compound  space group  case  functional  bulk modulus [GPa]  experiment
Ga3Al3N4P2  P3m1  -  PET-OMat-S (machine-learned potential)  126  -
CaK2I4  C2/m  -  PET-MAD-S 1.6 (machine-learned potential)  12  -
Ti3Cu2In3  P-62m  -  SevenNet-l3i5 (machine-learned potential)  92  -
Cd2GaBiO6  R3  -  MACE-MPA-0 (machine-learned potential)  137  -
tetragonal TiZnIn2  P4/mmm  -  HSE06  93  -
rhombohedral TlCrF6  R-3  -  SevenNet-0 (machine-learned potential)  15  -
SeO2  P42/mnm  -  r2SCAN+D3(BJ)  178  -
orthorhombic V3C  Pnma  -  PET-OMat-S (machine-learned potential)  195  -
FeCu2Au  R-3m  -  EAM (force field)  128  -
Sc8ZrP6  R-3  at 1.5 GPa  PET-OMAD-S (machine-learned potential)  80  -
orthorhombic Au6CdPb  Pmm2  -  HSE06  87  -
monoclinic ordered Cd0.25Zn0.75S0.75Se0.25  Cm  in the MgZn3S3Se lattice  PBEsol  77  -
YbI2  Pnma  -  r²SCAN  19  -
NaLi2Y3S6  C2/m  -  HSE06  49  -
rhombohedral SrCdSSe  R3m  -  PBEsol  60  -
tetragonal AgIn3Sb2Te2  P-4m2  -  r²SCAN  44  -
rhombohedral Zn3InBiSe6  R3  -  SevenNet-0 (machine-learned potential)  29  -
WNbPt2  Cmmm  on the lattice of WMoPt2  r²SCAN  324  -
cubic Ta3TiMn8In4  Pm-3m  -  PET-OMat-S (machine-learned potential)  100  -
hexagonal niobium carbide  P-6m2  -  r²SCAN  279  NbC (Fm-3m): bulk modulus 296 GPa
Sr2HfBiO6  P21/c  -  SevenNet-l3i5 (machine-learned potential)  131  -
face-centered cubic Rn  -  -  r2SCAN+D3(BJ)  3  -
monoclinic Nb2Mo5  C2/m  -  r²SCAN  244  -
triclinic ordered LaAl0.25Ga0.75O3  P-1  -  HSE06  179  -
KSbF4  C2  -  PBEsol  19  -
In5P2As3  I-4m2  -  GFN1-xTB (tight binding)  58  -
CoNiAgCu  Pmm2  -  EAM (force field)  128  -
tetragonal Mg5Sn3  P4/mmm  in the Cd5Sn3 lattice  PET-OMat-S (machine-learned potential)  38  -
Ni2Cu5  R-3m  -  EAM (force field)  139  -
orthorhombic Pd2Bi  Cmc21  in the Pd2Sb lattice  PBEsol  188  -
RuCu11  C2/m  -  PET-OMat-S (machine-learned potential)  151  -
tetragonal KLaRu2O6  P4/mmm  -  SevenNet-l3i5 (machine-learned potential)  168  -